Simulation summary

Crystal, Case, Method, Remark, Result
bare TiN(100) slab, "iodoethane adsorbed, 1.16 nm² of surface per supercell", transition-state theory on r2SCAN+rVV10, not checked against measurements, "Arrhenius activation energy of molecular desorption at 250 °C 0.61 eV; log10 of the prefactor of molecular desorption in s⁻¹ at 250 °C 16.2; lg(k_des/s⁻¹), molecular desorption, T = 150 °C 8.9; lg(k_des/s⁻¹), molecular desorption, T = 250 °C 10.3; lg(k_des/s⁻¹), molecular desorption, T = 350 °C 11.2; lg(k_des/s⁻¹), molecular desorption, T = 450 °C 11.9"
bare ruthenium(0001), "tetrakis(dimethylamido)hafnium adsorbed on a full inhibitor layer of benzenethiol (bound by PhSH → C6H5S* + ½ H2; 1.9 per nm²), less one molecule per cell,, 1.57 nm² of surface per supercell", transition-state theory on optB88-vdW//r2SCAN+rVV10, "not checked against measurements; the inhibitors move aside, over an unknown barrier; with estimated vibrations", "Arrhenius activation energy of molecular desorption at 250 °C 2.31 eV; lg(k_des/s⁻¹), molecular desorption, T = 150 °C -4.0; lg(k_des/s⁻¹), molecular desorption, T = 250 °C 1.3; lg(k_des/s⁻¹), molecular desorption, T = 350 °C 4.9"